{"formula": "C-type Sc2O3", "case": "Vac(Sc)–Zr(Sc) center, charge -2, on the Sc site with 6 O at 2.12 Å and the Sc site with 6 O at 2.08 to 2.16 Å", "xc": "r2SCAN meta-GGA", "remark": "such values missed their lab check, which had only other elements", "initial-state Sc 2p binding-energy shift from the perfect crystal (mean over 2 atoms 2.8 Å from the defect's centre) [eV]": -0.65, "initial-state Sc 2p binding-energy shift from the perfect crystal (mean over 2 atoms 4.2 Å from the defect's centre) [eV]": -0.77, "initial-state Sc 2p binding-energy shift from the perfect crystal (one atom 4.8 Å from the defect's centre) [eV]": -0.78}